Computed values

γ-CuTi-type TiAg, uniaxial strain ε = +1.6% along [110] by hybrid DFT (HSE06) → calculated band gap 0.0 eV